Computed values

Formula; System; Method; Remark; Result
the gas-phase reaction Al(CH3)3 + cyclo[NHSiH2NHSiH2] → Al(NHSiH2NHSiH2CH3)(CH3)2; "second reactant: a molecular model of a silazane ring of two Si; surface modeled: silicon nitride"; ωB97M-V//ωB97X-D3(BJ); -; "Eckart tunneling factor at the highest transition state (100 °C) 1; Eckart tunneling factor at the highest transition state (200 °C) 1; Eckart tunneling factor at the highest transition state (300 °C) 1; Eckart tunneling factor at the highest transition state (400 °C) 1"
P21/c-phase Hf0.5Zr0.5O2 doped with vanadium (12.5% of cation sites), charge-balanced by cation vacancies (3.12% of cation sites); stress-free, one quasi-random Zr14Hf13V4O64 cell; LDA; not checked against measurements; energy relative to the polar Pca21 phase -56.0 meV per formula unit